Simulation summary

With r2SCAN, we obtain for a neutral yttrium vacancy in Ag2 As3 Ca1 Ge1 Si6 Y7 (space group Cm, monoclinic) (at the Y-rich extreme) a formation energy of 4.62 eV.
Calculations on a neutral tellurium vacancy in Ba1 Ca4 Te5 (space group R-3m, rhombohedral) (at the Te-rich extreme) with r²SCAN+rVV10 yield a formation energy of 4.39 eV.